Calculated properties

* gas-phase formation of Rh(CH3)F5 and In(CH3)2F from RhF6 and In(CH3)3 via ligand exchange: ωB97X-D3(BJ) (remark: a species has a lower, rearranged form; a species is a high-lying quartet, not what would really form) Rh–C internuclear separation for the new bond in the first-listed product 2.12 Å, BO_Mayer(Rh–C) of the new bond in product 1 0.80, first product's Hirshfeld charge on rhodium 0.90 e
* transition state for the gas-phase protolysis reaction Rh(CH2CHCH2)(CO)2 + CH3SH → Rh(CH3S)(CO)2 + CH3CHCH2, singlet path: ωB97X-D3(BJ) breaking rhodium–carbon bond distance 2.25 Å, MBO(Rh–C) for the breaking bond 0.65, breaking hydrogen–sulfur bond distance 1.59 Å, MBO(H–S) for the breaking bond 0.52, interatomic distance R(Rh-S) of the incipient bond 2.35 Å, BO_Mayer(Rh–S) of the forming bond 0.65